zinc blende GaAs, defect pair of a gallium-site vacancy and a substitutional tin impurity at the gallium site, charge 0, spin 1, about Cs symmetry, nucleus: As with 3 Ga at 2.44 to 2.46 Å, 3.71 Å from the atom with the most spin, mean of 2 alike
functional: HSE06
remark: probably depends on the cell's size; the isotropic part lacks core polarization; in a test radical the isotropic part was over 25% off the all-electron value
Fermi contact hyperfine constant of ⁷⁵As: 200 MHz
axial hyperfine interaction parameter b for ⁷⁵As (where A∥ = a + 2b): 54.6 MHz

4H-SiC [P63mc, hexagonal], defect pair of a substitutional boron impurity at the carbon site and a substitutional arsenic impurity at the silicon site, 4H polytype, charge +1, spin 1/2, on the quasi-cubic site of C and the quasi-cubic site of Si, about C1 symmetry, nucleus: As with 3 C at 1.93 Å and 1 B at 1.94 Å, part of the defect, 1.94 Å from the atom with the most spin
functional: HSE06
remark: probably depends on the cell's size; the isotropic part lacks core polarization; in a test radical the isotropic part was over 25% off the all-electron value
Fermi contact hyperfine constant of ⁷⁵As: -46.7 MHz
axial hyperfine interaction parameter b for ⁷⁵As (where A∥ = a + 2b): -1.47 MHz